Calculated properties

Task: estimate the r²SCAN result for Sc₆CS₅ [C2/m, No. 12].
Answer: occupation n_3d per Sc atom 1.9, occupation n_2p per C atom 3.5, occupied C 2p band center relative to the Fermi level -2.97 eV, occupation n_3p per S atom 4.8 and occupied S 3p band center relative to the Fermi level -5.34 eV

Q: What does r²SCAN give for LaFeAl₅ [P4/mmm, No. 123]?
A: The occupation n_3p per Al atom is 2.0 and the occupied Al 3p band center relative to the Fermi level is -2.98 eV.

Task: estimate the r2SCAN+rVV10 result for WMoTe₂Se₂ [P6̄m2, No. 187].
Answer: occupation n_5d per W atom 4.9, tungsten 5d band centre (filled states only, valence band top at zero) -3.25 eV, occupation n_4d per Mo atom 5.5, molybdenum 4d band centre (filled states only, valence band top at zero) -2.23 eV, occupation n_5s per Te atom 1.8 and tellurium 5s band centre (filled states only, valence band top at zero) -11.26 eV

Task: estimate the r2SCAN+U result for FeAl(BO3)2 [R-3].
Answer: occupation n_3d per Fe atom 5.6, iron 3d band centre (filled states only, valence band top at zero) -5.84 eV, occupation n_3p per Al atom 0.7, aluminum 3p band centre (filled states only, valence band top at zero) -4.72 eV, occupation n_2p per B atom 1.0 and boron 2p band centre (filled states only, valence band top at zero) -4.83 eV

Task: estimate the r²SCAN result for CaIrPdGa₂ [P4/nmm, No. 129].
Answer: occupation n_5d per Ir atom 8.3, occupied Ir 5d band center relative to the Fermi level -2.61 eV, occupation n_4d per Pd atom 9.3, occupied Pd 4d band center relative to the Fermi level -3.52 eV, occupation n_4s per Ga atom 1.3 and occupied Ga 4s band center relative to the Fermi level -6.90 eV

Q: What does r²SCAN give for Pd₂Pt₂Cu₃ [C2/m, No. 12]?
A: The occupation n_4d per Pd atom is 9.3, the occupied Pd 4d band center relative to the Fermi level is -2.79 eV, the occupation n_5d per Pt atom is 9.1, the occupied Pt 5d band center relative to the Fermi level is -2.89 eV, the occupation n_3d per Cu atom is 9.7 and the occupied Cu 3d band center relative to the Fermi level is -2.33 eV.

Q: What does r²SCAN give for ScZrGa₄ [Imm2, No. 44]?
A: The occupation n_3d per Sc atom is 1.9, the occupied Sc 3d band center relative to the Fermi level is -1.66 eV, the occupation n_4d per Zr atom is 3.2, the occupied Zr 4d band center relative to the Fermi level is -1.90 eV, the occupation n_4s per Ga atom is 1.0 and the occupied Ga 4s band center relative to the Fermi level is -7.19 eV.

Q: What does r²SCAN give for ScMg₂Pd₉ [P4/mmm, No. 123]?
A: The occupation n_3d per Sc atom is 1.7, the occupied Sc 3d band center relative to the Fermi level is -2.66 eV, the occupation n_4d per Pd atom is 9.4 and the occupied Pd 4d band center relative to the Fermi level is -2.62 eV.

Task: estimate the r2SCAN+U result for LaCeBr₅ [P2₁/m, No. 11].
Answer: occupation n_5d per La atom 1.7, occupation n_4f per La atom 0.2, lanthanum 4f band centre (filled states only, valence band top at zero) -3.26 eV, occupation n_5d per Ce atom 1.7, occupation n_4f per Ce atom 1.2 and cerium 4f band centre (filled states only, valence band top at zero) -1.41 eV

Q: What does r²SCAN give for MgNiRhGa [F-43m]?
A: The occupation n_3d per Ni atom is 9.0, the occupied Ni 3d band center relative to the Fermi level is -2.04 eV, the occupation n_4d per Rh atom is 8.7, the occupied Rh 4d band center relative to the Fermi level is -2.93 eV, the occupation n_4s per Ga atom is 1.3 and the occupied Ga 4s band center relative to the Fermi level is -7.68 eV.

Task: estimate the r²SCAN result for Ti₂NbMo₃ [Imma, No. 74].
Answer: occupation n_3d per Ti atom 2.8, occupied Ti 3d band center relative to the Fermi level -1.40 eV, occupation n_4d per Nb atom 4.3, occupied Nb 4d band center relative to the Fermi level -2.12 eV, occupation n_4d per Mo atom 5.4 and occupied Mo 4d band center relative to the Fermi level -1.79 eV

Task: estimate the r²SCAN result for KBiF₆ [P4₂/mcm, No. 132].
Answer: occupation n_2p per F atom 5.6 and fluorine 2p band centre (filled states only, valence band top at zero) -0.97 eV

Task: estimate the r²SCAN result for YZnIn [Imm2, No. 44].
Answer: occupation n_4d per Y atom 2.3, occupied Y 4d band center relative to the Fermi level -2.13 eV, occupation n_3d per Zn atom 9.9, occupied Zn 3d band center relative to the Fermi level -7.55 eV, occupation n_5s per In atom 1.2 and occupied In 5s band center relative to the Fermi level -6.19 eV

Task: estimate the r2SCAN+rVV10 result for Zr₅P₂Te₄ [R3̄m, No. 166].
Answer: occupation n_5p per Te atom 4.3 and occupied Te 5p band center relative to the Fermi level -3.43 eV

Task: estimate the r²SCAN result for Dy₂HfS₅ [Pnma, No. 62].
Answer: occupation n_5d per Dy atom 1.8, occupation n_5d per Hf atom 2.6, occupation n_3p per S atom 4.7 and sulfur 3p band centre (filled states only, valence band top at zero) -2.60 eV

Q: What does r²SCAN give for Zn₃Ga₃Al [R3̄, No. 148]?
A: The occupation n_3d per Zn atom is 10, the occupied Zn 3d band center relative to the Fermi level is -7.93 eV, the occupation n_4s per Ga atom is 1.3, the occupied Ga 4s band center relative to the Fermi level is -5.87 eV, the occupation n_4p per Ga atom is 2.3 and the occupied Ga 4p band center relative to the Fermi level is -4.52 eV.

Task: estimate the r2SCAN+rVV10 result for C₁₂H₁₇N₄O₆P [Pmn2₁, No. 31].
Answer: occupation n_2p per C atom 2.7, carbon 2p band centre (filled states only, valence band top at zero) -5.35 eV, occupation n_1s per H atom 0.6, hydrogen 1s band centre (filled states only, valence band top at zero) -6.38 eV, occupation n_3p per P atom 1.5 and phosphorus 3p band centre (filled states only, valence band top at zero) -4.76 eV

Task: estimate the r²SCAN result for Ba₂SrUO₆ [R3̄, No. 148].
Answer: occupation n_2p per O atom 4.9 and oxygen 2p band centre (filled states only, valence band top at zero) -1.54 eV

Q: What does r2SCAN+rVV10 give for Na₃Y₂AcTe₆ [C2/m, No. 12]?
A: The occupation n_4d per Y atom is 1.8, the occupation n_6d per Ac atom is 1.9, the occupation n_5f per Ac atom is 0.5, the actinium 5f band centre (filled states only, valence band top at zero) is -2.30 eV, the occupation n_5s per Te atom is 1.7 and the tellurium 5s band centre (filled states only, valence band top at zero) is -9.99 eV.

Task: estimate the r²SCAN result for NiAuZn₃ [P2₁/m, No. 11].
Answer: occupation n_3d per Ni atom 9.1, occupied Ni 3d band center relative to the Fermi level -1.54 eV, occupation n_5d per Au atom 9.8, occupied Au 5d band center relative to the Fermi level -5.21 eV, occupation n_3d per Zn atom 10 and occupied Zn 3d band center relative to the Fermi level -7.71 eV

Task: estimate the r2SCAN+rVV10 result for Li₆ZnI₈ [Fm3̄m, No. 225].
Answer: occupation n_3d per Zn atom 10, zinc 3d band centre (filled states only, valence band top at zero) -6.03 eV, occupation n_5p per I atom 5.6 and iodine 5p band centre (filled states only, valence band top at zero) -1.45 eV

Q: What does r2SCAN+rVV10 give for YIn₂GaBr₆ [R3, No. 146]?
A: The occupation n_4p per Ga atom is 0.9, the occupation n_4p per Br atom is 5.4 and the bromine 4p band centre (filled states only, valence band top at zero) is -2.38 eV.

Q: What does r²SCAN give for Sc₆Pt₅Ge [P2/m, No. 10]?
A: The occupation n_4p per Ge atom is 3.3 and the occupied Ge 4p band center relative to the Fermi level is -3.06 eV.

Q: What does r2SCAN+rVV10 give for Fr₂Hg₃Te₂ [C2/m, No. 12]?
A: The occupation n_5d per Hg atom is 10, the mercury 5d band centre (filled states only, valence band top at zero) is -6.89 eV, the occupation n_5s per Te atom is 1.9, the tellurium 5s band centre (filled states only, valence band top at zero) is -10.62 eV, the occupation n_5p per Te atom is 5.1 and the tellurium 5p band centre (filled states only, valence band top at zero) is -1.63 eV.

Q: What does r2SCAN+rVV10 give for Tl3InCl6 [P42/m]?
A: The occupation n_6s per Tl atom is 1.9, the thallium 6s band centre (filled states only, valence band top at zero) is -2.71 eV, the occupation n_6p per Tl atom is 0.7, the occupation n_5s per In atom is 0.8, the indium 5s band centre (filled states only, valence band top at zero) is -6.28 eV and the occupation n_5p per In atom is 1.4.

Task: estimate the r²SCAN result for BiSnSbO6 [P-31c].
Answer: occupation n_5p per Sn atom 0.9, tin 5p band centre (filled states only, valence band top at zero) -4.37 eV, occupation n_5s per Sb atom 0.7, antimony 5s band centre (filled states only, valence band top at zero) -8.37 eV, occupation n_5p per Sb atom 1.1 and antimony 5p band centre (filled states only, valence band top at zero) -4.99 eV

Task: estimate the r2SCAN+rVV10 result for KCuZrTe2Se [Cmcm].
Answer: occupation n_3p per K atom 6.0, occupied K 3p band center relative to the Fermi level -14.65 eV, occupation n_3d per Cu atom 9.7, occupied Cu 3d band center relative to the Fermi level -2.76 eV, occupation n_4d per Zr atom 2.8 and occupied Zr 4d band center relative to the Fermi level -3.30 eV

Task: estimate the r2SCAN+rVV10 result for K2ZnBr4 [P21/m].
Answer: occupation n_3p per K atom 6.0, potassium 3p band centre (filled states only, valence band top at zero) -12.04 eV, occupation n_3d per Zn atom 10, zinc 3d band centre (filled states only, valence band top at zero) -5.38 eV, occupation n_4p per Br atom 5.7 and bromine 4p band centre (filled states only, valence band top at zero) -1.22 eV

Q: What does r2SCAN+rVV10 give for Rb₃ZnBr₅ [Pnma, No. 62]?
A: The occupation n_4p per Rb atom is 6.0, the rubidium 4p band centre (filled states only, valence band top at zero) is -9.22 eV, the occupation n_3d per Zn atom is 10, the zinc 3d band centre (filled states only, valence band top at zero) is -5.53 eV, the occupation n_4p per Br atom is 5.7 and the bromine 4p band centre (filled states only, valence band top at zero) is -1.14 eV.

Q: What does r²SCAN give for PuIrIn5 [P4/mmm]?
A: The occupation n_6d per Pu atom is 2.7, the occupied Pu 6d band center relative to the Fermi level is -2.89 eV, the occupation n_5f per Pu atom is 5.5, the occupied Pu 5f band center relative to the Fermi level is -0.77 eV, the occupation n_5d per Ir atom is 8.1 and the occupied Ir 5d band center relative to the Fermi level is -2.55 eV.

Task: estimate the r²SCAN result for NbTeO₅ [P1, No. 1].
Answer: occupation n_2p per O atom 4.9 and oxygen 2p band centre (filled states only, valence band top at zero) -2.87 eV

Q: What does r²SCAN give for TaNi₅Zn₄ [P4/mmm, No. 123]?
A: The occupation n_5d per Ta atom is 4.2, the occupied Ta 5d band center relative to the Fermi level is -2.74 eV, the occupation n_3d per Ni atom is 9.0, the occupied Ni 3d band center relative to the Fermi level is -1.95 eV, the occupation n_3d per Zn atom is 10 and the occupied Zn 3d band center relative to the Fermi level is -7.45 eV.